Within PBEsol, CrFe3Ge8 in C222 (remark: doubtful: it includes the strain energy of another functional's geometry) is found to have a formation energy of -0.12 eV atom⁻¹. NbMoS3Se in P3m1 was studied in GFN1-xTB (tight binding) (remark: doubtful: it relaxed to a cell whose proportions differ from the given one's by over 8%), where its cell volume per atom equals 17.3 Å3/atom. Within PET-OMat-S (machine-learned potential), tetragonal GaN3Sc2 in I4/mmm is found to have a compression modulus of 189 GPa. Within PBEsol, monoclinic GeNi4Si3Ti4 in Pm is found to have a lattice parameter a of 6.115 angstrom, a b of 3.643 angstrom, a c-axis length of 6.985 angstrom, a mass per unit volume of 6.222 g/cm3, a nearest-neighbor distance averaged over all atoms of 2.385 angstrom and an angle between the a and c axes of the conventional cell of 90.26 deg.